{"compound": "orthorhombic AlGa₅P₂As₄", "space_group": "Pmm2, #25", "system": "+1.8% shear strain between [010] and [001]", "method": "SCAN", "remark": "doubtful", "electron band mass [m0]": 0.09}